{"compound": "HCOOH adsorbed on the Ru(0001) surface with 1.3 preadsorbed EtCp ligands per nm²", "system": "periodic surface cell of 1.59 square nanometres", "method": "optB88-vdW//rev-vdW-DF2", "remark": "the same calculation in rev-vdW-DF2 missed its lab check on clean surfaces; the clean surface's cell may differ in width", "E_ads − E_ads(clean surface), positive if weaker [eV]": 0.07}
{"compound": "HI adsorbed on Br-precovered Mo(110) with 6.2 Br atoms per nm²", "system": "periodic surface cell of 1.12 square nanometres", "method": "r2SCAN+rVV10//rev-vdW-DF2", "remark": "the same calculation in rev-vdW-DF2 missed its lab check on clean surfaces; an adsorbed state may be short-lived", "E_ads − E_ads(clean surface), positive if weaker [eV]": 0.32}
{"compound": "Rh(CH₂CHCH₂)₃ on NH-precovered Rh(111) (3.8 NH/nm²)", "system": "periodic surface cell of 1.57 square nanometres", "method": "RPBE//rev-vdW-DF2", "remark": "the same calculation in rev-vdW-DF2 missed its lab check on clean surfaces; it may split as it lands; it binds differently on the clean surface", "E_ads − E_ads(clean surface), positive if weaker [eV]": 0.41}
{"compound": "Ni(iPr-dad)2 adsorbed on Al/Ni-terminated NiAl(110) precovered with 12.2 Al per nm²", "system": "1.64 nm² cell, iPr-dad: 1,4-diisopropyl-1,4-diazabutadiene", "method": "RPBE//rev-vdW-DF2", "remark": "the same calculation in rev-vdW-DF2 missed its lab check on clean surfaces; it binds differently on the clean surface", "E_ads − E_ads(clean surface), positive if weaker [eV]": -0.03}